formula & symmetry & system & theory & average lattice thermal conductivity at 300 K from the Boltzmann transport equation (HSE06, mass of one element changed) [W/m-K] & largest principal value of the HSE06 BTE lattice thermal conductivity tensor at 300 K after mass substitution on one element [W/m-K] & HSE06 Boltzmann-transport lattice thermal conductivity κ$_{l}$ along the poorest-conducting direction at 300 K after mass substitution on one element [W/m-K] & phonon thermal conductivity anisotropy (highest/lowest direction) at 300 K from the Boltzmann equation in HSE06, with mass substitution on one element & isotopically pure κ$_{lat}$ at 300 K (orientational average, phonon BTE, HSE06, mass substitution on one element) [W/m-K] & mean relative phonon linewidth at 300 K (BTE, HSE06, one element's mass changed) [%] \\
\hline
orthorhombic BiMg$_{2}$InN$_{4}$ & Pmn2$_{1}$, no. 31 & temperature: 300, grain: 20, mass of: Bi, mass: 121.8 & Boltzmann equation in the hybrid HSE06, with Bi's mass set to 121.8 & 50.49 & 68.04 & 37.73 & 1.80 & 51.47 & 0.44 \\